First-principles data

rev-vdW-DF2 predicts that an adlayer of ScCp on Al/Sc-terminated Al3Sc(111) (2.03 nm² cell) has a Φ(θ = 2.0 nm⁻²) of 3.65 eV, a layer-averaged Bader charge of the adsorbates at a surface density of 2.0 nm⁻² of 0.67 e, a Φ(θ = 2.5 nm⁻²) of 3.63 eV, a layer-averaged Bader charge of the adsorbates at a surface density of 2.5 nm⁻² of 0.66 e, a Φ(θ = 3.0 nm⁻²) of 3.60 eV and a layer-averaged Bader charge of the adsorbates at a surface density of 3.0 nm⁻² of 0.65 e.
PBEsol on rescaled r2SCAN geometries predicts that a suspended (110)-oriented film, 1.81 nm in thickness, of tetragonal moly disilicide (MoSi2) (space group I4/mmm, #139) (8 atomic layers, with 5.6 O atoms/nm² adsorbed in an ordered layer on the top face) (remark: this method missed its lab check on elements' work functions) has a (Φ_top + Φ_bottom)/2 of 4.47 eV.
rev-vdW-DF2 predicts that an adlayer of acac on Si-terminated MnP-type RhSi(011) (axes b < a < c) (1.58 nm² cell, acac: acetylacetonate) has a Φ(θ = 2.5 nm⁻²) of 3.60 eV, a layer-averaged Bader charge of the adsorbates at a surface density of 2.5 nm⁻² of -1.28 e, a Φ(θ = 3.2 nm⁻²) of 3.99 eV and a layer-averaged Bader charge of the adsorbates at a surface density of 3.2 nm⁻² of -1.07 e.
rev-vdW-DF2 predicts that Cl adatom overlayer on Hf/N-terminated HfN(100) (1.03 nm² cell) (remark: the program warned about an electronic state) has a Φ(θ = 1.0 nm⁻²) of 3.58 eV, a layer-averaged Bader charge of the adsorbates at a surface density of 1.0 nm⁻² of -0.73 e, a Φ(θ = 1.9 nm⁻²) of 4.29 eV, a layer-averaged Bader charge of the adsorbates at a surface density of 1.9 nm⁻² of -0.71 e, a Φ(θ = 3.9 nm⁻²) of 5.19 eV and a layer-averaged Bader charge of the adsorbates at a surface density of 3.9 nm⁻² of -0.64 e.
r2SCAN+rVV10 predicts that F-covered Al(110) at a coverage of 4.4 F atoms/nm², starting from the clean surface (0.90 nm² cell) (remark: a rebuilt layer, which a real surface needn't reach; this method missed its lab check on level shifts) has a work function of 4.95 eV and a Δφ vs. the unmodified surface of 0.78 eV.
r2SCAN+rVV10 predicts that a coherent epitaxial Cu film on Mo(110) (1 monolayer) has a work function of 4.40 eV, a minimum interatomic distance between the first monolayer and substrate Mo of 2.55 Å, a first-layer Bader charge per atom of -0.18 e, a top-layer spin magnetic moment per atom (Hirshfeld, absolute value) of 0.00 μB and a d-band center of the topmost atomic layer (EF = 0) of -2.51 eV.
rev-vdW-DF2 predicts that one Pt atom on free-standing monolayer 1H-TaS2 with one S vacancy in the upper face (where it lands from above, in a periodic sheet of 47 atoms) has a vacuum level on the atom's side minus Fermi level of 5.92 eV.
rev-vdW-DF2 predicts that Al adatom on a free-standing 1H-TaS2 monolayer with a V_S2 column vacancy (top and bottom S of the same column missing) (where it lands, in a periodic sheet of 46 atoms) has a vacuum level on the atom's side minus Fermi level of 5.60 eV.
PBEsol on rescaled r2SCAN geometries gives a suspended (110)-oriented film, 2.83 nm in thickness, of tetragonal copper dialuminide (CuAl2) (space group I4/mcm, #140) (27 atomic layers, both faces Al-terminated and cut 0.77 Å above the next Cu layer) (remark: this method missed its lab check on elements' work functions) a work function of 4.38 eV.
r2SCAN+rVV10 predicts that one Co atom on free-standing pristine graphene, at 4% biaxial tension (where it lands, in a periodic sheet of 72 atoms) has a vacuum level on the atom's side minus Fermi level of 3.89 eV.
rev-vdW-DF2 predicts that NO-covered Ir(111) (1.03 nm² cell) has a Φ(θ = 15.5 nm⁻²) of 5.42 eV and a layer-averaged Bader charge of the adsorbates at a surface density of 15.5 nm⁻² of -0.29 e.
r2SCAN+rVV10 gives a coherent epitaxial V film on Fe(100) (3 monolayers) (remark: the program warned about an electronic state) a work function of 3.62 eV, a minimum interatomic distance between the first monolayer and substrate Fe of 2.47 Å, a first-layer Bader charge per atom of 0.43 e, a top-layer spin magnetic moment per atom (Hirshfeld, absolute value) of 1.53 μB and a d-band center of the topmost atomic layer (EF = 0) of 0.78 eV.
rev-vdW-DF2 predicts that an adlayer of tmm on Ru(10-11) (0.93 nm² cell, tmm: trimethylenemethane) (remark: a forced packing, past saturation) has a Φ(θ = 5.4 nm⁻²) of 4.15 eV and a layer-averaged Bader charge of the adsorbates at a surface density of 5.4 nm⁻² of -0.43 e.
r2SCAN+rVV10 predicts that a coherent epitaxial Pt film on Ag(100) (3 monolayers) has a work function of 5.74 eV, a minimum interatomic distance between the first monolayer and substrate Ag of 2.84 Å, a first-layer Bader charge per atom of -0.16 e, a top-layer spin magnetic moment per atom (Hirshfeld, absolute value) of 0.35 μB and a d-band center of the topmost atomic layer (EF = 0) of -2.17 eV.
r2SCAN+rVV10 gives pseudomorphic Rh on Ru(0001) (3 monolayers) a work function of 5.21 eV, a minimum interatomic distance between the first monolayer and substrate Ru of 2.66 Å, a first-layer Bader charge per atom of -0.06 e, a top-layer spin magnetic moment per atom (Hirshfeld, absolute value) of 0.48 μB and a d-band center of the topmost atomic layer (EF = 0) of -1.91 eV.
rev-vdW-DF2 gives SiH3-covered Mo(110) (1.12 nm² cell) (remark: at best metastable in rev-vdW-DF2) a Φ(θ = 3.6 nm⁻²) of 4.52 eV, a layer-averaged Bader charge of the adsorbates at a surface density of 3.6 nm⁻² of -0.45 e, a Φ(θ = 4.5 nm⁻²) of 4.51 eV, a layer-averaged Bader charge of the adsorbates at a surface density of 4.5 nm⁻² of -0.44 e, a Φ(θ = 5.3 nm⁻²) of 4.50 eV and a layer-averaged Bader charge of the adsorbates at a surface density of 5.3 nm⁻² of -0.42 e.